Task: estimate the DFT-r2SCAN result for the B1 Mg3 N3(0001) surface (space group #176) (11.2 Å thick layer).
Answer: ionization potential 5.0 eV

Q: What does DFT-r2SCAN give for the F6 Li1 Pd1 Rb1(112̄0) surface (space group #149) (7.9 Å thick layer)?
A: The ionization potential is 7.7 eV.

Task: estimate the SCAN+rVV10 result for the (100) surface of Ba4As2O (space group I4mm) (5.1 Å film).
Answer: ionization potential 2.2 eV

Task: estimate the optB88-vdW result for the Al1 N2 Sc1(101) surface (space group #129) (11.5 Å thick layer).
Answer: ionization potential 3.4 eV

Q: What does DFT (LDA) give for a substitutional Cd impurity at the Zn site in a sheet of Mo1 O4 Zn1 (sublattice concentration 1/6) (remark: doubtful)?
A: The ionization potential is 7.9 eV.

Q: What does DFT-PBEsol give for the α-cristobalite AlPO₄(110) surface (5.1 Å thick layer)?
A: The ionization potential is 8.5 eV.

Task: estimate the DFT-r2SCAN result for the As1 B4 P2 Sb1(010) surface (space group #8) (8.4 Å thick layer).
Answer: ionization potential 5.4 eV

Q: What does HSE06+D3 give for a nanosheet of S3 Se3 Ti1 Zr2 (space group #8) (2 monolayers)?
A: The ionization potential is 6.2 eV.

Q: What does DFT-HSE06 give for the Ca1 O3 Ru1(112̄0) surface (space group #167) (11.0 Å thick layer) (remark: doubtful)?
A: The ionization potential is 5.2 eV.

Q: What does SOGGA give for the Cd1 Hg1 O2(112̄0) surface (space group #166) (3.5 Å thick layer)?
A: The ionization potential is 5.8 eV.

Task: estimate the HISS result for the Ag2 K1 P1 Se4(100) surface (space group #121) (10.3 Å thick layer).
Answer: ionization potential 5.6 eV

Task: estimate the DFT-HSE06 result for the (010) surface of Ag2CdGeSe3Te (space group Cm) (16.8 Å film).
Answer: ionization potential 6.1 eV